Q: What does r2SCAN+rVV10 give for C₁₈H₈B₂N₄O₄ (P1̄)?
A: The shear modulus μ is 5.3 GPa, the E is 14.0 GPa, the ν is 0.32, the calculated density is 1.55 g cm⁻³, the bulk modulus is 11.7 GPa and the universal anisotropic index is 5.2.

Q: What does r²SCAN give for AgMgLaGe₂ (I4̄m2)?
A: The shear modulus μ is 32.3 GPa, the E is 84.5 GPa, the ν is 0.31, the calculated density is 6.43 g cm⁻³, the bulk modulus is 73.4 GPa and the universal anisotropic index is 0.32.

Task: estimate the r²SCAN result for Y2Ru3Pd (R-3m).
Answer: shear modulus μ 55.8 GPa, E 150 GPa, ν 0.35, calculated density 9.10 g cm⁻³, bulk modulus 164 GPa and universal anisotropic index 0.72

Q: What does r²SCAN give for MnPd6As (P4/mmm)?
A: The shear modulus μ is 43.9 GPa, the E is 121 GPa, the ν is 0.38, the calculated density is 10.7 g cm⁻³, the bulk modulus is 167 GPa and the universal anisotropic index is 1.3.

Q: What does r²SCAN give for LaIrAl11 (C2/m)?
A: The shear modulus μ is 48.8 GPa, the E is 125 GPa, the ν is 0.29, the calculated density is 4.68 g cm⁻³, the bulk modulus is 95.4 GPa and the universal anisotropic index is 0.55.

Q: What does r²SCAN give for La8Sn5Te (I-4)?
A: The shear modulus μ is 25.8 GPa, the E is 66.0 GPa, the ν is 0.28, the calculated density is 6.44 g cm⁻³, the bulk modulus is 49.8 GPa and the universal anisotropic index is 0.22.

Task: estimate the r²SCAN result for CaSO3 (Ama2).
Answer: shear modulus μ 27.4 GPa, E 72.5 GPa, ν 0.32, calculated density 2.86 g cm⁻³, bulk modulus 66.9 GPa and universal anisotropic index 0.63

Task: estimate the r²SCAN result for ZrYAs (I4/mmm).
Answer: shear modulus μ 53.6 GPa, E 135 GPa, ν 0.26, calculated density 6.36 g cm⁻³, bulk modulus 92.4 GPa and universal anisotropic index 0.60